r²SCAN on HSE06 geometries run on HfO₂ (Pca2₁), nearest-neighbor Ti_Hf–Zr_Hf pair, charge +1, spin 1/2, about C1 symmetry, nucleus: O with 3 Hf at 2.05 to 2.15 Å, 2.71 Å from the atom with the most spin (remark: a lower, rearranged state exists; the electron may be partly the host's own; in a test radical the isotropic part was over 25% off the all-electron value) finished: isotropic hyperfine parameter a for ¹⁷O = -8.49 MHz, electron–nuclear dipolar coupling constant T for ¹⁷O (A∥ = A_iso + 2T) = -8.67 MHz
PBEsol on HSE06 geometries run on β-Ga₂O₃, nearest-neighbor Be_Ga–Fe_Ga pair, charge -1, spin 5/2, on the Ga site with 4 O at a mean 1.84 Å and the Ga site with 6 O at a mean 2.00 Å, about C1 symmetry, nucleus: O with 3 Ga at 1.86 to 2.08 Å and 1 Fe at 2.07 Å, 2.07 Å from the atom with the most spin finished: isotropic hyperfine parameter a for ¹⁷O = -10.2 MHz, electron–nuclear dipolar coupling constant T for ¹⁷O (A∥ = A_iso + 2T) = -2.89 MHz, ¹⁷O quadrupolar coupling constant CQ = -2.55 MHz, spin-up minus spin-down electron count in the atom's Voronoi cell = 0.097 electrons
hybrid DFT (HSE06) run on α-Al₂O₃, nearest-neighbor Mg_Al–Mg_Al pair, charge -1, spin 1/2, about C1 symmetry, nucleus: O with 2 Al at 1.83 to 1.95 Å and 2 Mg at 2.02 to 2.29 Å, with the most spin finished: isotropic hyperfine parameter a for ¹⁷O = -43.9 MHz, electron–nuclear dipolar coupling constant T for ¹⁷O (A∥ = A_iso + 2T) = -115 MHz, ¹⁷O quadrupolar coupling constant CQ = -13.4 MHz, EFG asymmetry (Vxx − Vyy)/Vzz = 0.09, spin-up minus spin-down electron count in the atom's Voronoi cell = 0.745 electrons, integrated s spin density inside the atomic PAW sphere = 0.011 electrons
PBEsol on HSE06 geometries run on HfZrO₄ (Pc), nearest-neighbor F_O–La_Zr pair, polar orthorhombic phase, Hf and Zr in alternate (001) planes, charge -1, spin 1/2, on the O site with 1 Hf and 2 Zr at a mean 2.11 Å, about C1 symmetry, nucleus: O with 2 Zr at 2.01 to 2.21 Å and 1 Hf at 2.08 Å, 2.21 Å from the atom with the most spin (remark: this charge is never the stable one) finished: isotropic hyperfine parameter a for ¹⁷O = -3.35 MHz, electron–nuclear dipolar coupling constant T for ¹⁷O (A∥ = A_iso + 2T) = -2.76 MHz, ¹⁷O quadrupolar coupling constant CQ = 1.55 MHz, spin-up minus spin-down electron count in the atom's Voronoi cell = 0.048 electrons
DD-PBE0 on HSE06 geometries run on m-ZrO₂, nearest-neighbor Cl_O–Fᵢ pair, charge +1, spin 1/2, on the O site with 3 Zr at a mean 2.09 Å, about C1 symmetry, nucleus: O with 3 Zr at 2.18 to 2.37 Å and 1 Cl at 2.21 Å, with the most spin (remark: this charge is never the stable one) finished: isotropic hyperfine parameter a for ¹⁷O = -49.5 MHz, electron–nuclear dipolar coupling constant T for ¹⁷O (A∥ = A_iso + 2T) = -105 MHz, ¹⁷O quadrupolar coupling constant CQ = -10.0 MHz, spin-up minus spin-down electron count in the atom's Voronoi cell = 0.650 electrons